We ran RPBE on the SiH₄ adsorption complex on clean Pd(111) (coverage 0.95 per nm², reacted: split into SiH (on Pd) and 3 × H (on Pd), 3 Si-H bonds opened) and found that its shortest adsorbate–surface Si–Pd distance is 2.25 Å. When a single Au adatom on 1.5% biaxially tensile-strained Cu(111) is calculated with DFT (PBEsol) (remark: not checked against measurements), the minimum activation energy for surface diffusion by hopping is 0.070 eV. We ran harmonic transition-state theory on r2SCAN+rVV10//rev-vdW-DF2 on the surface reaction CN(ad) → C(ad) + N(ad) on Rh(111) with coadsorbed carbon at 4.0 atoms/nm² (1.01 nm² of surface per periodic cell) (remark: the same calculation in rev-vdW-DF2 missed its lab check on clean surfaces' barriers; the slab's lower magnetic state isn't used) and found that its log10 of the reverse rate coefficient in s⁻¹ per surface site at 300 °C, for unit coverages of the reacting species is -1.3. We ran HSE06 hybrid DFT on wurtzite GaN with Ca on 16.7% of the cation sites and Si on 16.7% of the cation sites (stress-free, one quasi-random Ga32Ca8Si8N48 cell) (remark: not checked against measurements) and found that its piezoelectrically stiffened longitudinal sound velocity along the c axis is 7.53 km s⁻¹.